DFT results

| Compound | Symmetry | Method | Result |
|---|---|---|---|
| Ga2Pt2YBa | P-3m1 | r2SCAN | Vzz(Ba) -14.7 ×10²¹ V/m²; ηQ(Ba) 0.00; Ba quadrupolar coupling magnitude 83.6 MHz; highest NQR transition frequency for Ba 41.8 MHz; Vzz(Y) -1.07 ×10²¹ V/m²; ηQ(Y) 0.00 |
| K2Sr(SeO4)2 | R-3m | r2SCAN | Vzz(K) -1.29 ×10²¹ V/m²; ηQ(K) 0.00; K quadrupolar coupling magnitude 1.88 MHz; highest NQR transition frequency for K 0.938 MHz; Vzz(Sr) -9.08 ×10²¹ V/m²; ηQ(Sr) 0.00 |